First-principles data

- orthorhombic Ba2NbN3 (Cmce, No. 64): r2SCAN atomic volume 20 Å^3/atom